RhCu4 in I4/m, neutral Rh vacancy, 30-atom cell | r2SCAN meta-GGA | density of states N(E) averaged over approximately E_F ± 0.4 eV: 0.512 states/eV per atom
TaNb4TiC3 in Cm, neutral Nb vacancy (site 2 of 4), 36-atom cell | DFT (PBEsol) | density of states N(E) averaged over approximately E_F ± 0.4 eV: 0.518 states/eV per atom
La8PtAs3Te4 in #166, V_Te^× defect (site 2 of 2), supercell of 32 atoms | optB88-vdW | density of states N(E) averaged over approximately E_F ± 0.4 eV: 0.673 states/eV per atom
ordered Ca4Sb2.5P0.5 in #82, Sb_i^× defect, supercell of 28 atoms | r2SCAN+rVV10 | density of states N(E) averaged over approximately E_F ± 0.4 eV: 0.391 states/eV per atom